Calculated properties

Within DD-PBE0 on HSE06 geometries, the S_N–Ge_Al center in 2H-AlN (charge -1, spin 1/2, about Cs symmetry, nucleus: Al with 4 N at 1.86 to 1.91 Å, 4.79 Å from the atom with the most spin, mean of 3 alike) (remark: the isotropic part lacks core polarization) is found to have an isotropic ²⁷Al hyperfine coupling a of 14.0 MHz and an axial ²⁷Al hyperfine coupling b (A∥ = a + 2b) of 0.85 MHz.
Within r2SCAN on HSE06 geometries, interstitial Ag in alpha-Al2O3 (space group R-3c) (charge 0, spin 1/2, about C3 symmetry, nucleus: Al with 3 O at 1.78 Å and 1 Ag at 2.17 Å, with the most spin) (remark: this charge is never the stable one; the isotropic part lacks core polarization) is found to have an isotropic ²⁷Al hyperfine coupling a of 1220 MHz and an axial ²⁷Al hyperfine coupling b (A∥ = a + 2b) of 34.7 MHz.